Calculated properties

With RPBE//rev-vdW-DF2, we obtain for the reaction of adsorbed H2 with adsorbed F to give adsorbed HF and adsorbed H on Ir(211) pre-covered with 14.6 F atoms per nm² (slab area 1.09 × 10⁻¹⁴ cm² per cell) (remark: the layer rearranges into a higher form than its reference, and a lower one may exist; the layer has a lower arrangement that the search missed; a lower minimum lies just before the saddle) an activation barrier from reactants adsorbed at infinite separation of 0.38 eV.
Calculations on the reaction AlH3I* + Cu* → AlH2I* + CuH* on Al/Cu-terminated θ-CuAl2(101) with optB88-vdW//rev-vdW-DF2 (remark: the same calculation in rev-vdW-DF2 missed its lab check) yield an activation barrier from reactants adsorbed at infinite separation of 0.42 eV.
With rev-vdW-DF2, we obtain for the ALD surface step MoF6* + B* → MoF5* + BF* on Mo(321) with 16.2 nm⁻² of preadsorbed B (slab area 1.11 × 10⁻¹⁴ cm² per cell) (remark: this method missed its lab check on clean surfaces' barriers; the search may have missed a lower arrangement of the layer) an activation barrier from reactants adsorbed at infinite separation of 1.18 eV.
Calculations on the reaction Rh(hfac)(CO)2* + O* → Rh(CO)2* + CF3C(O)2CHC(CF3)O* on Rh(100) (hfac: hexafluoroacetylacetonate) with optB88-vdW//rev-vdW-DF2 (remark: the same calculation in rev-vdW-DF2 missed its lab check; only an estimate, as no saddle converged) yield an activation barrier from reactants adsorbed at infinite separation of 1.13 eV.
Calculations on the reaction AlH3Br* + ZrBr3* → ZrHBr3* + AlH2Br* on D0₂₃-structured ZrAl3(110) with Al termination with RPBE//rev-vdW-DF2 yield an activation barrier from reactants adsorbed at infinite separation of 0.17 eV.
With r2SCAN+rVV10//rev-vdW-DF2, we obtain for the reaction CH3C(CH)O* + O* → CH3C(C)O* + OH* on Pt(111) (remark: the same calculation in rev-vdW-DF2 missed its lab check; a lower path, on which other bonds change too, may exist) an activation barrier from reactants adsorbed at infinite separation of 1.52 eV.
Calculations on the reaction Al(N(CH3)2)3* + Ni(tmeda)Cl2* → Al(N(CH3)2)3Cl* + Ni(tmeda)Cl* on Al-terminated NiAl(100) (tmeda: tetramethylethylenediamine) with optB88-vdW//rev-vdW-DF2 (remark: the same calculation in rev-vdW-DF2 missed its lab check; a much lower path may exist) yield an activation barrier from reactants adsorbed at infinite separation of 2.17 eV.
Calculations on the reaction Ru(Me-amd)2(CO)2* + O* → Ru(Me-amd)2(CO)* + CO2* on Ru(0001) precovered with 5.0 O per nm² (1.59 nm² cell, Me-amd: N,N'-dimethylacetamidinate) with r2SCAN+rVV10//rev-vdW-DF2 (remark: the same calculation in rev-vdW-DF2 missed its lab check on clean surfaces' barriers; the barrier may be far too high, as the path may not begin at the reactant's lowest pose; a lower path, on which other bonds change too, may exist; the barrier may be too low, as DFT didn't follow the whole path; DFT didn't follow the whole path) yield an activation barrier from reactants adsorbed at infinite separation of 2.98 eV.